Simulation summary

clean Al(111), ordered monolayer of the alkyne C6H10 (R-C≡CH → RCC* + ½ H2, R = butyl) | optB88-vdW on rev-vdW-DF2 geometries (remark: this kind of calculation missed its lab check) | coverage Γ of lowest E per molecule (tested at 3.63, 4.15 and 4.84): 4.15 molecules/nm²
water attack on the SiN_x model cluster SiF3-N(SiH3)2 in the aqueous phase with rupture of the Si–N bond, 1 further explicit water, in pure water, associative path | LC-ωPBE-D3(BJ)/SMD//B3LYP-D4 (remark: this method missed its lab check; the change with temperature is unreliable; ωB97M-V's Si-N barriers are far below those from measured etch rates) | log₁₀(k_TST/s⁻¹) per bond (pure H₂O, 80 °C): 2.7 | log₁₀(k_TST/s⁻¹) per bond (pure H₂O, 160 °C): 3.0
anatase TiO2 (I41/amd), Al on Ti's site next to F on O's site, charge +1, spin 1/2, about C1 symmetry, nucleus: Ti with 6 O at 1.88 to 2.28 Å, 2.28 Å from the atom with the most spin | r2SCAN on HSE06 geometries (remark: a lower, rearranged state exists) | nuclear quadrupole coupling constant CQ of ⁴⁷Ti: 27.5 MHz | Voronoi spin population of the atom: -0.012 electrons
amorphous InGaZnO4 surface model (OH coverage = 6.9 nm⁻²), band of the Zr-Cl stretch of Cl bonded to Zr (one mode per cell) at the reacting site after the step O-ZrCl3* + H2O → O-ZrCl2(OH)* + HCl (earlier: ZrCl4 binds at O-H and loses Cl as HCl), A_cell = 1.2 nm² | PBEsol (remark: not checked against measurements; one small patch, and a learned potential made the glass; other bonds also changed, which the equation doesn't show; the product may have lower forms) | IR intensity per cell with the field normal to the surface: 17 km/mol
HZO (#7), Hf-site La next to Hf-site W, polar orthorhombic phase, Hf and Zr in alternate (001) planes, charge -1, spin 1, about C1 symmetry, nucleus: W with 7 O at 2.02 to 2.19 Å, part of the defect and with the most spin | HSE06 (remark: transition-metal guests' couplings missed their lab check; the orbital term is left out, and may be large; the isotropic part lacks core polarization; in a test radical the isotropic part was over 25% off the all-electron value) | anisotropic ¹⁸³W hyperfine coupling constant b (A∥ = a + 2b): 8.13 MHz
hydroxylated (101) face of α-cristobalite SiO2 with 4.9 OH nm⁻² present as single silanols, band of the Hf-O stretch of O bonded to C and Hf (mixed with the bend of OH bonded to Hf and Si; one mode per cell) at the reacting site after the step O-HfCl3* + MeOH → O-HfCl2(OMe)* + HCl (earlier: HfCl4 binds at O-H and loses Cl as HCl), A_cell = 1.6 nm² | rev-vdW-DF2 (remark: such values missed their lab check in r2SCAN+rVV10; the product may have lower forms; less sure, as it couples to atoms that were held) | harmonic normal-mode frequency: 485 cm-1
w-aluminum nitride, N-site C next to Al-site Ga, minimum-energy configuration at every charge state | DD-r2SCAN (remark: not checked against measurements) | lowest principal value of the force dipole tensor at defect charge q = +1, Fermi level at the top of the valence band (positive when it dilates the crystal): 3.3 eV | P2 (principal elastic dipole components ordered P1 ≤ P2 ≤ P3, positive = expansive), q = +1, EF = E_VBM: 9.3 eV | P1 in the +1 charge state for EF = Ev (elastic dipole principal values ordered P1 ≥ P2 ≥ P3, positive for dilatation of the crystal): 12.6 eV
the gas-phase protolysis AlH(CH3)2 + CH3C(O)OH → Al(CH3C(O)O)(CH3)2 + H2 | transition-state theory with Eckart tunneling on ωB97M-V//ωB97X-D3(BJ) (remark: this method missed its lab check on rates; in ωB97M-V at 300 °C it's limited by collisions, so only an upper bound; overstated, as the saddle lies below the reactants) | log10 of the high-pressure-limit rate constant (cm³ molecule⁻¹ s⁻¹) at 100 °C: -9.4 | log10 of the high-pressure-limit rate constant (cm³ molecule⁻¹ s⁻¹) at 200 °C: -9.3 | log10 of the high-pressure-limit rate constant (cm³ molecule⁻¹ s⁻¹) at 300 °C: -9.3 | log10 of the high-pressure-limit rate constant (cm³ molecule⁻¹ s⁻¹) at 400 °C: -9.3
an extra Ir atom in amorphous LaAlO3, charge +1, mean over cells | HSE06 on r2SCAN geometries (remark: not checked against measurements; a learned potential made the glass; an electronic state is unsure; a saddle is unconfirmed) | barrier to diffuse 10 Å from its lowest-energy site: 3.27 eV
c-boron nitride, vacant B site next to H at an interstitial site, charge 0, spin 1, about C3v symmetry, nucleus: B with 4 N at 1.56 Å, 2.89 Å from the atom with the most spin, mean of 3 alike | r2SCAN on HSE06 geometries (remark: in a test radical the isotropic part was over 25% off the all-electron value) | isotropic hyperfine parameter a for ¹¹B: -1.56 MHz | b(¹¹B) (A∥ = a + 2b): 0.36 MHz
amorphous oxide with a metal composition of In:Ga:Zn = 2:1:2, 91 O atoms, non-defective cell, melt-quench realization 6 | r2SCAN (remark: such values missed their lab check; a learned potential made the glass) | mean absolute ¹⁷O NQCC (C_Q) over all O nuclei: 3.36 MHz | average magnitude of C_Q(¹⁷O) for the 39 O atoms bonded to 3 metals: 4.50 MHz | average magnitude of C_Q(¹⁷O) for the 52 O atoms bonded to 4 metals: 2.50 MHz
a-Ga-Zn-O (cation ratio Ga:Zn = 1:1), Ga atom (bonded to 4 O; 3.53 Å from the defect) at an O vacancy holding one H (charge +1; as H on metal; the missing O was bonded to 2 Ga and 1 Zn; nearest metals Ga at 1.8 Å, Zn at 2.0 Å, Ga at 2.8 Å, Ga at 3.5 Å and Ga at 3.6 Å) | HSE06 on r2SCAN geometries (remark: such values missed their lab check; a learned potential made the glass; the sign means little, as η is near 1) | ⁷¹Ga quadrupolar coupling constant C_Q: -28.7 MHz
zinc-doped silicon (Fd-3m) with a substitutional dopant concentration of 7.7×10²⁰ cm⁻³ (1.56 at.%), periodic charge-neutral doping, pristine r2SCAN lattice constants, SOC not included | TASK on r2SCAN geometries (remark: not checked against measurements) | rms hole–defect scattering matrix element of the dopant multiplied by supercell volume Ω, for q = 0.58 Å⁻¹ at 0.29 eV from the valence band maximum: 180 eV Å³
the reaction CH3CH2I* → CH2CH2I* + H* on Ru(0001) precovered with 4.9 C2H5 per nm², 1.02 nm² cell | harmonic transition-state theory on RPBE//rev-vdW-DF2 (remark: the layer has a lower arrangement that the search missed; the barrier may be too high, as the path starts above the reactants' lowest state; the search may have missed a lower arrangement of the layer; the reactant is unbound in this method, so this means little) | base-10 logarithm of the forward reaction rate constant in s⁻¹ at 200 °C: -3.1 | base-10 logarithm of the forward reaction rate constant in s⁻¹ at 300 °C: -0.5 | base-10 logarithm of the forward reaction rate constant in s⁻¹ at 400 °C: 1.4
oxygen vacancy with added NH near the interface of amorphous SiO2 on β-Ga2O3(-201), 1.0 Å into β-Ga2O3 from interface 1 | HSE06 (remark: one site in one model; the passivant doesn't stay bonded at the defect; not checked against measurements) | passivation reaction energy (negative if exothermic) exchanging atoms with N2 molecules and H2 molecules (Fermi level at mid-gap of β-Ga2O3): -0.71 eV | passivation reaction energy (negative if exothermic) from NH3, releasing H2 (Fermi level at mid-gap of β-Ga2O3): 0.40 eV
bare C54-phase TiSi2(001), C atom (bonded to 3 H and N; one of 6 alike) of intact adsorbed HfCp(NMe2)3, adsorption density 0.64 nm⁻² | r2SCAN on r2SCAN+rVV10 geometries (remark: the thin slab distorts; the surface is metastable, as it has a lower form; partly dissociated, with a bond stretched by over 18%; at best metastable, as a reacted form is lower) | net Bader charge of the carbon atom in the ground state: 0.26 e | change in adsorbate Bader electron population from the ground state to the core-hole state (overestimates electron transfer): 0.54 | max–min spread in initial-state C 1s chemical shifts among like atoms: 0.42 eV
adsorbate-free TiN(100), one impact of a neutral 5 eV Cl atom, impinging along the normal, 0.1 Å from the highest Ti atom, its line 0.10 Å from an Ti 0.2 Å down and 0.10 Å from an N 2.2 Å down, 0 K slab, depth counted downward from the host's highest atom, negative above it | r2SCAN molecular dynamics (remark: one trajectory, not a mean) | projectile depth position (t = 1.3 fs): -3.37 Å | projectile depth position (t = 10.8 fs): -2.73 Å | projectile depth position (t = 20 fs): -2.10 Å | projectile depth position (t = 31.2 fs): -1.54 Å | projectile depth position (t = 39.2 fs): -1.61 Å | projectile depth position (t = 57 fs): -2.21 Å
baddeleyite-type hafnium dioxide, Hf-site Sc next to Hf-site W, charge +2, spin 1/2, about C1 symmetry, nucleus: O with 1 W at 1.98 Å, 1 Hf at 2.10 Å and 1 Sc at 2.10 Å, 2.75 Å from the atom with the most spin | HSE06 | l = 1 component of the spin population in the atom's PAW sphere: 0.022 electrons
Ta(CH3)NCl2* + H* → TaNCl2* + CH4* on the N-terminated ε-TaN(10-11) surface | optB88-vdW//rev-vdW-DF2 (remark: the same calculation in rev-vdW-DF2 missed its lab check) | activation energy relative to the separately adsorbed reactants: 1.73 eV
regular Al–O bond near the a-Al2O3/monolayer WSe2 interface, 1.8 Å into the amorphous Al2O3 from interface 1, total charge 0, reaction: among the atoms of Al-O + HF, a step that breaks Al-O and O-H and forms Al-F and O-H | r2SCAN+rVV10 (remark: one path at one site in one model; may include a change elsewhere in the stack; not checked against measurements) | ΔEIS vs. neutral site + HF(g): -1.49 eV | energy of the final state with respect to the neutral site plus free HF: -0.92 eV
a-Ga-Zn-O (cation ratio Ga:Zn = 2:1), Ga atom (with a share of the trapped electrons; neighbours O at 1.91, 1.93 and 1.94 Å; nearest metal Zn at 2.37 Å; 4.08 Å from the defect) at an O vacancy holding one H (charge -1; as H on metal; the missing O was bonded to 2 Ga and 2 Zn; nearest metals Ga at 1.6 Å, Ga at 2.1 Å, Zn at 2.4 Å, Zn at 3.3 Å and Zn at 3.4 Å) | LAK ΔSCF on r2SCAN geometries (remark: not checked against measurements; a learned potential made the glass; metals trap two of the electrons; includes a lasting rearrangement of the glass; without the cell's charged background, about 0.2 eV higher per unit of positive charge) | Ga 2p core-level binding energy shift relative to the Ga average in the defect-free film: -1.02 eV
hydroxylated monoclinic ZrO2 (001) slab, 7.5 bridging OH per nm², 3.7 OH per nm² replaced by Br, A = 1.07 nm² per surface cell | r2SCAN+rVV10 | broken backbonds per supercell: 0
cubic indium sesquioxide, In-site Mg next to a vacant In site, In sites with 6 O ligands, mean bond length 2.18 Å, and 6 O ligands, mean bond length 2.19 Å, net spin moment 3 μB when the charge is +1 and 2 μB when it is 0 | HISS (remark: the same atoms are lower as another defect; such values missed their lab check) | FWHM at 0 K of the luminescence from electron capture by a centre of charge +1: 0.50 eV
surface reaction NH3_ads → NH2_ads + H_ads on Mo(110) with 1.8 × 10¹⁴ cm⁻² of preadsorbed CH2CHCHCH2, lateral cell area: 1.12 nm² | rev-vdW-DF2 (remark: the layer has a lower arrangement that the search missed) | N-H separation at the saddle point for the dissociating bond: 1.31 Å | ν_imag of the transition state (magnitude, slab frozen): 1273 cm-1 | net adsorbate charge at the transition state from Bader analysis: -0.35 e | ZPVE correction to the forward barrier height: -0.19 eV